Simulation summary

According to r²SCAN+rVV10, orthorhombic K5SbH3I (Pmc21, #26) has a V/N of 29.7 A^3/atom.

At the r²SCAN+rVV10 level, rhombohedral CsTi3SnBi3 (R-3m, #166) shows a V/N of 27.9 A^3/atom.

According to DFT (r2SCAN), orthorhombic Ba6Ti3Te2O18 (Immm, #71) has a V/N of 14.0 A^3/atom.

At the DFT (r2SCAN) level, orthorhombic Ti7Pd11In2 (Imm2, #44) shows a V/N of 15.8 A^3/atom.

At the DFT (r2SCAN) level, monoclinic K3Er2RhS6 (C2/m, #12) shows a V/N of 23.5 A^3/atom.

According to DFT (r2SCAN), Ni3Pt6InSn2Sb6 (Cmcm) has a V/N of 20.6 A^3/atom.

At the DFT (r2SCAN) level, rhombohedral KCa4P2Br3 (R-3m, #166) shows a V/N of 28.5 A^3/atom.

According to DFT (r2SCAN), orthorhombic Ni3W7O20 (Cmmm, #65) has a V/N of 10.7 A^3/atom.

According to r²SCAN+rVV10, rhombohedral K5Bi4SbS10 (R-3m, #166) has a V/N of 26.6 A^3/atom.

According to DFT (PBEsol), trigonal MgTi2N3 (P-3m1, #164) has a V/N of 9.5 A^3/atom.

According to DFT (r2SCAN), tetragonal NaZrSb (P4/nmm, #129) has a V/N of 27.6 A^3/atom.

At the r²SCAN+rVV10 level, tetragonal LiAgAl2Se4 (I-4, #82) shows a V/N of 23.6 A^3/atom.

According to DFT (r2SCAN), Lu3GaN (Pm-3m) has a V/N of 19.4 A^3/atom.

At the r²SCAN+rVV10 level, orthorhombic SrTm2Se4 (Pnma, #62) shows a V/N of 26.6 A^3/atom.

At the r²SCAN+U level, triclinic Ca6VMo5O24 (P-1, #2) shows a V/N of 12.9 A^3/atom.

According to r²SCANh, monoclinic K6FeW2O12 (C2/m, #12) has a V/N of 17.6 A^3/atom.